{"compound": "CuRhHfSi2", "space_group": "I-4m2, #119", "method": "DFT (r2SCAN)", "volume [Å³ per atom]": 14.5}
{"compound": "AgLuSrS3", "space_group": "Cmcm, #63", "method": "DFT (r2SCAN)", "calculated band gap [eV]": 2.14}
{"compound": "Rh3Sb", "space_group": "I4/mmm", "method": "hybrid DFT (HSE06)", "remark": "without LO-TO splitting", "top optical phonon [cm⁻¹]": 229}
{"compound": "MoBa3O6", "space_group": "C2/m, #12", "system": "(001) in-plane biaxial strain of +1.5%", "method": "DFT (r2SCAN)", "energy relative to the unstrained cell [meV/atom]": 2.476, "mean in-plane stress, positive in tension [GPa]": 1.541}
{"compound": "AuAg3TeSe", "space_group": "R3, #146", "system": "(0001) in-plane biaxial strain of -0.8%", "method": "hybrid DFT (HSE06)", "lowest optical phonon at the zone centre (negative if imaginary) [cm⁻¹]": 44.99}
{"compound": "In2CdSr3", "space_group": "P4/mmm, #123", "method": "PET-OMat-S (machine-learned potential)", "elastic constant C44 [GPa]": 24.79, "Poisson's ratio (Hill average)": 0.276, "longitudinal speed of sound in a polycrystal [km/s]": 3.053, "transverse speed of sound in a polycrystal [km/s]": 1.697, "elastic Debye temperature [K]": 173.9}
{"compound": "Ti2VSi2", "space_group": "P4/mbm", "system": "+1% uniaxial strain along [110], other dimensions held", "method": "DFT (r2SCAN)", "calculated band gap [eV]": 0.00}
{"compound": "Zr2CuAs3", "space_group": "P-4m2, #115", "method": "hybrid DFT (HSE06)", "energy of formation [eV per atom]": -0.84}
{"compound": "AgNi4Zn5", "space_group": "P4/mmm", "method": "hybrid DFT (HSE06)", "calculated band gap [eV]": 0.00}
{"compound": "Al2GaAs2Sb", "space_group": "Pm, #6", "method": "MACE-MPA-0 (machine-learned potential)", "shear modulus (Hill average) [GPa]": 29.82, "Young's modulus (Hill average) [GPa]": 77.47, "Poisson's ratio (Hill average)": 0.299, "Vickers hardness (empirical estimate) [GPa]": 4.503, "longitudinal speed of sound in a polycrystal [km/s]": 4.899, "transverse speed of sound in a polycrystal [km/s]": 2.623}
{"compound": "TaZnSi2", "space_group": "P4/mmm", "system": "on the lattice of TaZnAl2", "method": "DFT (r2SCAN)", "resistivity times mean free path, ρλ (along c) [10⁻¹⁶ Ω m²]": 6.458}
{"compound": "CdCa3O4", "space_group": "Pmmm, #47", "system": "(001) in-plane biaxial strain of -0.5%", "method": "DD-r²SCANH", "calculated band gap [eV]": 4.86}